| formula | system | method | remark | result |
|---|---|---|---|---|
| an O vacancy with added N near the interface of amorphous SiO2 on amorphous InGaZnO4 (model 2) | 1.7 Å into the amorphous SiO2 from interface 1 | HSE06 | one site in one model; not checked against measurements | energy released on binding a free N atom, with the defect in charge state 0 both before and after 5.52 eV; binding energy with respect to atomic N (positive = exothermic binding) at E_F = E_C of amorphous InGaZnO4 5.66 eV |
| O vacancy with added N near the amorphous Al2O3/amorphous InGaZnO4 interface | distance from interface 2 into the amorphous Al2O3: 1.4 Å | HSE06 | one site in one model; a nearby site is lower; a lower state of another sort isn't counted; a lower structure may be missing; includes a wider rearrangement of the stack; not checked against measurements | E_bind of N (isolated-atom reference, positive = stable against loss of the atom), E_F at the amorphous InGaZnO4 VBM 2.86 eV; N binding energy with E_F at midgap of a-InGaZnO4 (free-atom reference, positive = bound) 1.55 eV |